Calculated properties

| formula | space group | theory | result |
|---|---|---|---|
| Cr3O10V2 | C2/m | r2SCAN+U | calculated energy gap 0.0 eV |
| Cs2O4Sr | Fddd | the learned potential PET-MAD, at its own relaxed structure and not DFT's | average atomic volume calculated with a machine-learning force field (MLFF) 22.77 Å^3/atom; formation energy predicted by a machine-learning potential -1.639 eV atom⁻¹; energy above competing phases from a machine-learned potential -5 meV per atom |